formula & space group & theory & calculated least direct gap with spin-orbit coupling [eV] \\
\hline
ClF2HPb & P21/m, No. 11 & DFT (r2SCAN) & 4.01 \\